Crystal  Symmetry  Method  Energy offset between the first and second valence bands [eV]
Ti2PdPtSn2  Pm  r2SCAN meta-GGA  0.00